Computed values

In the lab, undoped MgTi2O5 (Cmcm) shows a band gap of 3.6 eV (298 K).
Q: What does HISS give for the S(O) defect (next to 1 Mg and 3 Ti) in karrooite (MgTi2O5) (space group Cmcm) (1 of 30 replaced)?
A: The calculated largest E_g near the Fermi energy is 4.137 eV and the calculated highest occupied to lowest unoccupied eigenvalue gap is 4.137 eV.

Task: estimate the DFT-HSE06 result for Bi substituting for Se (site 3 of 4) in CsTi5Se8 (space group C2/m) (1 in 16).
Answer: near-Fermi-level density of states (DOS, window half-width ≈ 0.4 eV) 0.296 states/eV per atom

Task: estimate the DFT-r2SCAN result for a (10-11)-oriented slab of Mg8Ag6Sn (film thickness ~13 Å, plane indexed on the ordered lattice, Pd replacing the outermost Ag atoms).
Answer: work function 3.94 eV

Task: estimate the DFT-PBEsol result for the V(P)[0] defect (site 2 of 2) in KP2BiS6 (space group P21) (40 atoms per supercell).
Answer: net spin magnetic moment per cell 1 Bohr magnetons and max. atomic spin moment m_s 0.400 Bohr magnetons

Task: estimate the SOGGA result for the H(i)[0] defect in La2ScZn (space group P4mm) (32 atoms per supercell).
Answer: near-Fermi-level density of states (DOS, window half-width ≈ 0.4 eV) 1.236 states/eV per atom

Task: estimate the DFT-PBEsol result for TaW4Mo (space group P21/m).
Answer: θ_D from elastic constants 373.7 K

Q: What does SevenNet-l3i5+D3(BJ) (machine-learned potential) give for ordered In0.6Ga0.4As0.3P0.5Sb0.2 (space group Cm)?
A: The V/N is 25.9 Å^3/atom.

Q: What does AM05 give for Mg4Au3As (space group R-3m)?
A: The near-Fermi-level density of states (DOS, window half-width ≈ 0.4 eV) is 0.278 states/eV per atom.

Task: estimate the DFT-r2SCAN result for La3Pd2Ge2 (space group Immm).
Answer: length of lattice vector a 4.316 Å, length of lattice vector b 4.490 Å, length of lattice vector c 18.42 Å, ρ 7.208 g cm⁻³, nearest-neighbor distance averaged over all atoms 2.807 Å and average distance from Pd to its 5 nearest neighbors 2.745 Å

Q: What does DFT-PBEsol give for In4Bi3SbO8 (space group R-3m) (remark: doubtful)?
A: The near-Fermi-level density of states (DOS, window half-width ≈ 0.4 eV) is 0.190 states/eV per atom.

Task: estimate the DFT-HSE06 result for the (001) surface of Ba5Sb4 (space group Cmce) (4.5 Å film).
Answer: calculated min. direct gap 1.156 eV

Task: estimate the EAM (force field) result for Ta2PdAl3 (space group P63/mmc) (remark: doubtful: it relaxed to a cell whose proportions differ from the given one's by over 8%).
Answer: V/N 16.9 Å^3/atom